Q: What does DFT-r2SCAN give for the bismuth–vacancy pair (Bi_Si–Vac_Si) in Si (in its lowest form at each charge) (remark: the spin is unsure)?
A: The lowest of the three principal elastic dipole components, charge +1, Fermi level pinned to the VBM (positive = lattice dilation) is -4.8 eV, the middle principal elastic dipole moment at charge +1, Fermi level at VBM (sign convention: positive expands the crystal) is 1.5 eV and the most positive principal value of the elastic dipole tensor for charge state +1, Fermi level pinned at the VBM (positive for an expansive defect) is 6.4 eV.

Q: What does LAK on r2SCAN geometries give for an O atom (bonded to 1 In and 2 Zn; to 1 In and 3 Zn without the defect; 3.06 Å from the defect) at an O vacancy holding one H (charge -1; as H on metal; the missing O was bonded to 4 Zn; nearest metals Zn at 1.7 Å, Zn at 1.7 Å, Zn at 1.9 Å, Zn at 2.3 Å and Zn at 3.2 Å) in amorphous InZnO_x (In/Zn = 1/2) (remark: such values missed their lab check; a learned potential made the glass; it may ionize in a larger cell; metals trap two of the electrons, and in HSE06 such forms are almost never as stable as charge +1)?
A: The ¹⁷O QCC (C_Q) is 3.68 MHz.

Q: What does rev-vdW-DF2 give for a single manganese adatom on a bare InAs(110) surface (remark: the same calculation in r2SCAN+rVV10 missed its lab check on barriers; the adatom is metastable, as it's lower once it enters or rearranges the surface; it may sink or react before it hops)?
A: The adatom migration barrier for hopping in the most favourable direction is 0.398 eV and the ΔE_hop, second easiest direction is 1.150 eV.

Task: estimate the HISS + one-dimensional multiphonon theory with HSE06 coupling result for Re on W's site in 2H-WSe2 in P63/mmc (net spin 0 μB at charge +1 and 1 μB at charge 0) (remark: the carrier changes its orbital on the way; other routes probably dominate; such values missed their lab check badly, and real capture can be far faster).
Answer: direct multiphonon-emission cross section for valence-band hole capture at 300 K, q = 0 9.9e-21 cm²

Q: What does LC-ωPBE-D3(BJ)/SMD//B3LYP-D4 give for the aqueous cleavage of the Si-N bond of Si(NHSiH3)(OH)2-NHSiH3 (a cluster model of silicon nitride) by H2F3⁻ (3 further explicit waters, etchant at 1 mol/L, associative path) (remark: this method missed its lab check; ωB97M-V's Si-N barriers are far below those from measured etch rates)?
A: The activation free energy at 25 °C (largest rise from the reactants or any earlier minimum) is 57.8 kJ mol⁻¹ and the log10(k_Eyring/s⁻¹) per bond at 25 °C with 1 mol/L etchant is 2.7.

Task: estimate the optB88-vdW//rev-vdW-DF2 result for the surface step SiH3N(CH3)2* → SiH2N(CH3)2* + H* on the Ni termination of δ-Ni2Si(100) (cell axes b < a < c) covered beforehand with 3.8 N(CH3)2 per nm² (1.05 nm² cell) (remark: the same calculation in rev-vdW-DF2 missed its lab check on clean surfaces' barriers; the surface itself rearranges; the layer rearranges into a higher form than its reference, and a lower one may exist).
Answer: barrier height from the adsorbed reactant to the transition state 0.16 eV, TS energy vs. gas-phase reactant -1.27 eV and change in transition-state energy from the clean surface, with both energies relative to the gas 0.71 eV

Task: estimate the ωB97M-V/SMD//B3LYP-D4 result for the aqueous cleavage of the Ti-O bond of Ti(OH)3-OTi(OH)3 (a cluster model of TiO2) by H3PO4 (2 further explicit waters, etchant at 1 mol/L, a path on which the metal first binds the new group) (remark: this method missed its lab check; the change with temperature is unreliable; B3LYP-D4 and ωB97M-V disagree, so the saddle may be misplaced; the metal has fewer neighbors than in many solids, so may react far more easily than its film; the metal may hold too few waters; ωB97M-V's barriers on metals are below measured ones; forms with a further bridge, which can be much lower, were left out).
Answer: effective activation Gibbs energy at 80 °C (maximum rise above the lowest preceding minimum, reactants and off-path minima included) 54.8 kJ mol⁻¹, log10(k_Eyring/s⁻¹) per bond at 80 °C with 1 mol/L etchant 4.8, effective activation Gibbs energy at 160 °C (maximum rise above the lowest preceding minimum, reactants and off-path minima included) 53.9 kJ mol⁻¹ and log10(k_Eyring/s⁻¹) per bond at 160 °C with 1 mol/L etchant 6.5

Task: estimate the CCSD(T) with measured sublimation enthalpies result for the reaction Ir(C2H4)2Cp(g) + 11/4 O3(g) → Ir(s) + 3/4 CpH(g) + 2 C2H4(g) + 5/4 CO2(g) + 11/4 O2(g) + 1/4 H2O(g).
Answer: ΔHr at 298 K -10.05 eV

Q: What does LC-ωPBE-D3(BJ)/SMD//B3LYP-D4 give for the aqueous cleavage of the Si-O bond of Si(CH2CH2CF3)(OH)2-OSiH3 (a cluster model of a low-k film or a silane's monolayer) by water (3 further explicit waters, in pure water, associative path) (remark: this method missed its lab check)?
A: The activation free energy at 25 °C (largest rise from the reactants or any earlier minimum) is 104.5 kJ mol⁻¹ and the decadic logarithm of the Eyring–Polanyi rate per bond in s⁻¹ at 25 °C in neat water is -5.5.

Q: What does HSE06 ΔSCF on r2SCAN+rVV10 geometries give for a Cl atom (in ClH2Si; bonded to Si) of the adsorbed product of the step O-H* + SiH2Cl2 → O-SiH2Cl* + HCl on hydroxylated wurtzite ZnO(10-10) with 3.0 on-top OH, 3.0 μ-OH and 3.0 H2O per square nanometre (coverage 0.75 per nm²) (remark: not checked against measurements; the product may have lower forms)?
A: The Cl 2p3/2 binding energy shift relative to Cl bonded to Si in gas-phase SiH2Cl2 is -1.89 eV.

Q: What does PBEsol on HSE06 geometries give for the carbon–magnesium complex (C_O–Mg_Hf) in monoclinic HfO2 (charge -1, spin 1/2, on the O site with 3 Hf at a mean 2.08 Å, about C1 symmetry, nucleus: O with 4 Hf at 2.15 to 2.22 Å, 2.65 Å from the atom with the most spin) (remark: this charge is never the stable one; the sign means little, as η is near 1)?
A: The ¹⁷O quadrupolar coupling constant CQ is 0.92 MHz.

Q: What does rev-vdW-DF2 give for Ru/Si-terminated CsCl-type RuSi(110) precovered with 14.4 H per nm², with H2 adsorbed (0.97 nm² cell) (remark: this method missed its lab check on clean surfaces; it binds differently on the clean surface)?
A: The change in E_ads with respect to the pristine surface (positive = less strongly bound) is 0.28 eV.

Task: estimate the DFT-HSE06 result for N replacing O near the interface of an amorphous Al2O3 layer on amorphous InGaZnO4 (0.4 Å into the amorphous Al2O3 from interface 2, at a site bonded to 2 Al + 2 In) (remark: one site in one model; a metastable level; includes a wider rearrangement of the stack; not converged with the cell's size; an unsure charge correction; this method missed its lab check).
Answer: (+4/+3) charge transition level above the a-InGaZnO4 VBM 2.22 eV, separation between the amorphous InGaZnO4 conduction-band edge and the +4/+3 trap level, EC − Et 0.40 eV, (+4/+3) charge transition level above the a-Al2O3 VBM 2.07 eV and separation between the amorphous Al2O3 conduction-band edge and the +4/+3 trap level, EC − Et 3.36 eV

Q: What does r2SCAN+rVV10 give for clean beta-phase Si3N4(10-10) substrate after CH4 adsorption (coverage 0.76 per nm², intact)?
A: The Bader charge on the adsorbate (net, positive for electron loss) is 0.04 e and the E_vac(after adsorption) − E_vac(before adsorption) is -0.41 eV.

Q: What does HSE06 on r2SCAN geometries give for an O atom (neighbours In at 2.10 Å (which has 5 O), In at 2.18 Å (5 O), In at 2.19 Å (3 O), In at 2.29 Å (5 O); 2.51 Å from the defect) at an O vacancy holding two H (charge 0; as two H on metals; the missing O was bonded to 4 In; nearest metals In at 2.1 Å, In at 2.2 Å, In at 2.4 Å, In at 2.9 Å and In at 3.9 Å) in amorphous In2O3 (a-In2O3) (remark: such values missed their lab check; a learned potential made the glass)?
A: The ¹⁷O QCC (C_Q) is 1.71 MHz and the electric-field-gradient (EFG) asymmetry η is 0.61.

Task: estimate the DFT-r2SCAN result for the 12 O atoms (those within 4 Å of the defect) at an O vacancy (charge 0; the missing O was bonded to 4 Ga; nearest metals Ga at 1.9 Å, Ga at 1.9 Å, Ga at 2.4 Å, Ga at 2.8 Å and Ga at 3.1 Å) in amorphous InGaO_x (In/Ga = 1/5) (remark: not checked against measurements; a learned potential made the glass; includes a lasting rearrangement of the glass).
Answer: initial-state contribution to the mean oxygen 1s binding-energy shift from the same atoms in the absence of the defect -0.18 eV